Computed values

| formula | space group | method | result |
|---|---|---|---|
| VTaNbC₃ | P3m1, #156 | r2SCAN | cell length a 3.107 angstrom; c lattice constant 7.527 angstrom; theoretical density 9.522 g/cc; average nearest-neighbor distance ⟨dNN⟩ 2.170 angstrom |
| Ba₃V₃Tl₂ | P6₃/mmc, #194 | PBE | cell length a 5.997 angstrom; c lattice constant 16.43 angstrom |